Calculated properties

## orthorhombic AlTi$_{4}$(100) (Imma, no. 74), 4.4 Å film
r2SCAN results
work function φ: 4.16 eV

## monoclinic In$_{2}$Al$_{2}$GaBP$_{6}$ (Cm, no. 8)
AK13 results
average electron effective mass: 0.51 m_e